Computed values

compound & system & theory & remark & length of the shortest oxygen–hafnium bond [Å] & d$_{max}$(O–Hf) [Å] & surface–adsorbate O–C bond length [Å] \\
\hline
hydroxylated ($\bar{1}$11) face of monoclinic-phase HfO$_{2}$ bearing 2.3 terminal and 2.3 bridging OH groups per square nanometer & surface O atom (bonded to 2 Hf, and to C of the adsorbate; 0.8 Å below the adsorbate-free surface's top heavy atom) beside intact adsorbed HCHO, coverage 0.76 per nm² & r2SCAN+rVV10 & a bond of the surface opens & 2.14 & 2.18 & 1.45 \\